DFT results

When In16 La1 O48 Sc15 [R3, No. 146] is calculated with r²SCANh, the cell volume per atom is 12.3 Å3/atom.
We ran r²SCAN+rVV10 on ordered ZnGe0.5Si0.5P2(101) [I-4, No. 82] and found that its surface energy σ is 1.15 J/m^2.
When a neutral vacancy on the O sublattice in spinel cobalt rhodium oxide is calculated with r²SCAN with the RPA's correction, the oxygen vacancy energy E_vac with the random-phase approximation (RPA) correction is 3.53 eV.
We ran DFT-r2SCAN on Co1 Ru3 [P63/mmc, No. 194] and found that its modulus of elasticity in shear is 158 GPa and its Young modulus is 401 GPa.
When the (010) surface of Ti3CAs [Cmcm] (slab: large) is calculated with RPBE, the CO adsorption energy (RPBE) is -2.238 eV.
We ran r²SCAN+rVV10 on Cd3 Hg8 Mn1 Te12 [P1, No. 1] and found that its site magnetic moment (max.) is 4.35 μ_B, its magnetisation μ_0M is 0.00 T and its magnetic energy difference ΔE = E_other − E_FM (lowest-energy other order) is -7 meV per magnetic atom.
We ran DFT-r2SCAN on Sc4Al2O [I4/mmm] and found that its enthalpy of formation is -1.14 eV atom⁻¹.
When F8 Na1 O24 S8 Tl7 [Cm, No. 8] is calculated with DFT-HSE06, the theoretical band gap is 6.21 eV.
We ran DFT-r2SCAN on Ti3Mn2Rh [P4/mmm] and found that its theoretical band gap is 0.00 eV.
When B2 C6 Ca1 [P6/mmm, No. 191] is calculated with DFT-HSE06, the theoretical band gap is 0.00 eV.
We ran DFT-r2SCAN on In1 Ir2 Sc1(111) [P4/mmm, No. 123] and found that its work function Φ is 4.70 eV.
When chalcopyrite CuGaTe2 [I-42d] is calculated with an optimally tuned hybrid (PBE-based, with a spin-orbit correction), the theoretical band gap indirectness (E_dir − E_g) from the optimally tuned hybrid is 0.00 eV.
When the (001) surface of SrIn2S4 [Imma] is calculated with DFT-r2SCAN (remark: may be polar), the surface energy σ is 0.61 J/m^2.
When KCuTe2 [P21/c] is calculated with r²SCAN+rVV10, the cell volume per atom is 32.1 Å3/atom.
When ordered Mg0.875Cd0.125 [P-6m2, No. 187] is calculated with DFT-r2SCAN, the A({0001})/A_total from the Wulff construction is 22.7 %.
We ran DFT-r2SCAN on As2 Ba1 Cu1 Mn1 [P4/nmm, No. 129] and found that its crystallographic density D_x is 6.07 g cm⁻³, its ΔE vs. competing phases is 12 meV per atom, its cohesive energy E_c is 3.78 eV atom⁻¹ and its electronic density of states at the Fermi level N(E_F) is 0.29 per eV per atom.